Computed values

Hf2N2ClBr (Pmm2) was studied in PBE+D3(BJ) (remark: without LO-TO splitting), where its highest-frequency Γ mode without LO–TO splitting equals 680 cm-1.
tetragonal ordered Sn0.25Si0.75 (P-4m2, #115) (under biaxial strain of +1% in the (110) plane) was studied in GFN1-xTB (tight binding) (remark: without LO-TO splitting), where its highest-frequency Γ mode without LO–TO splitting equals 448 cm-1.
Au8S (Immm) was studied in MACE-MPA-0 (machine-learned potential) (remark: without LO-TO splitting), where its highest-frequency Γ mode without LO–TO splitting equals 233 cm-1.
Within PET-OMat-S (machine-learned potential), Sc3B5N8 (C2) (remark: without LO-TO splitting) is found to have a highest-frequency Γ mode without LO–TO splitting of 1255 cm-1.
triclinic ordered Si1.25Ge1.75P4 (P1, #1) was studied in PET-OMAD-S (machine-learned potential) (remark: without LO-TO splitting), where its highest-frequency Γ mode without LO–TO splitting equals 502 cm-1.
Within PBE, hexagonal ordered Ta0.5Nb0.5C (P-6m2, #187) (ε_biax = +1.6% in the (0001) plane, all other strains zero) (remark: without LO-TO splitting) is found to have a highest-frequency Γ mode without LO–TO splitting of 665 cm-1.
half-Heusler NiTiSb was studied in PBEsol (remark: without LO-TO splitting), where its highest-frequency Γ mode without LO–TO splitting equals 228 cm-1.
Within PBE+D3(BJ), 6H-cadmium(II) iodide (P-3m1, #164) (under biaxial strain of -1.5% in the (0001) plane) (remark: without LO-TO splitting) is found to have a highest-frequency Γ mode without LO–TO splitting of 152 cm-1.
Within MACE-MPA-0 (machine-learned potential), tetragonal Zr2CN (P4/mmm, #123) (remark: without LO-TO splitting) is found to have a highest-frequency Γ mode without LO–TO splitting of 423 cm-1.
SnGe (F-43m) was studied in GFN1-xTB (tight binding) (remark: without LO-TO splitting), where its highest-frequency Γ mode without LO–TO splitting equals 229 cm-1.
Within r²SCAN, monoclinic ordered YSc0.5In0.5N2 (Cm, #8) (under biaxial strain of +2% in the (001) plane) (remark: without LO-TO splitting) is found to have a highest-frequency Γ mode without LO–TO splitting of 598 cm-1.
zinc-blende AlP (F-43m) was studied in PET-OMat-S+D3(BJ) (machine-learned potential) (remark: without LO-TO splitting), where its highest-frequency Γ mode without LO–TO splitting equals 443 cm-1. When it is measured, the zone-centre TO phonon is 440 cm⁻¹ (300 K).
MoSi2-type Hf2Cu (under biaxial strain of -1.6% in the (001) plane) was studied in r²SCAN (remark: doubtful: differences from other cells or methods may come from unequal k-meshes, smearings or other settings; without LO-TO splitting), where its highest-frequency Γ mode without LO–TO splitting equals 162 cm-1.
Within PBE+D3(BJ), GaAlAs2 (P3m1) (remark: without LO-TO splitting) is found to have a highest-frequency Γ mode without LO–TO splitting of 363 cm-1.
Within PBEsol, B2 TiRu (Pm-3m) (remark: without LO-TO splitting) is found to have a highest-frequency Γ mode without LO–TO splitting of 232 cm-1.
cubic ordered In0.75Ga0.25Sb (P-43m, #215) was studied in PBEsol (remark: doubtful; without LO-TO splitting), where its highest-frequency Γ mode without LO–TO splitting equals 190 cm-1.
Within PET-OMat-S (machine-learned potential), WHf3O8 (P2/m) (remark: without LO-TO splitting) is found to have a highest-frequency Γ mode without LO–TO splitting of 765 cm-1.
tetragonal ThSbS (P4/nmm, #129) was studied in PBEsol (remark: without LO-TO splitting), where its highest-frequency Γ mode without LO–TO splitting equals 250 cm-1.
tetragonal TiCoAgAl (P4mm, #99) (under biaxial strain of -3.6% in the (001) plane) was studied in MACE-MPA-0 (machine-learned potential) (remark: without LO-TO splitting), where its highest-frequency Γ mode without LO–TO splitting equals 292 cm-1.
rhombohedral CdCl2 (cadmium(II) chloride) (R-3m, #166) (under biaxial strain of -1.5% in the (0001) plane) was studied in PET-OMat-S+D3(BJ) (machine-learned potential) (remark: without LO-TO splitting), where its highest-frequency Γ mode without LO–TO splitting equals 226 cm-1.
Within MEAM (force field), fluorite-type platinum dialuminide (Fm-3m, #225) (under biaxial strain of +1% in the (001) plane) (remark: without LO-TO splitting) is found to have a highest-frequency Γ mode without LO–TO splitting of 431 cm-1.
Within PBE, matlockite-type yttrium oxide chloride (under biaxial strain of +4.5% in the (110) plane) (remark: without LO-TO splitting) is found to have a highest-frequency Γ mode without LO–TO splitting of 522 cm-1.
Within PET-OMat-S (machine-learned potential), WNi (P4/mmm) (-3.6% biaxial strain in the (001) plane, other dimensions held) (remark: without LO-TO splitting) is found to have a highest-frequency Γ mode without LO–TO splitting of 261 cm-1.
Within GFN1-xTB (tight binding), InGaPAs (R3m) (-2.4% biaxial strain in the (0001) plane) (remark: without LO-TO splitting) is found to have a highest-frequency Γ mode without LO–TO splitting of 332 cm-1.